Calculated properties

compound  system  functional  remark  energy change on reactive adsorption of the gas-phase molecule (negative if exothermic) [eV]
Pt(MeCp)Me3 adsorbed on bare GaN(10-10)  coverage 1.01 per nm², reacted: split into PtC8H13 (on Ga and N) and CH3 (on Ga), 4 Pt-C bonds opened  ωB97M-V//r2SCAN+rVV10  not checked against measurements; other products may be lower  -2.83